Task: estimate the rev-vdW-DF2 result for adsorbed SiH₄ on Rh(111) with preadsorbed Si at 9.9 atoms/nm² (surface cell area 1.01 nm²) (remark: this method missed its lab check on clean surfaces).
Answer: adsorption energy ΔE_ads (exothermic negative) -0.23 eV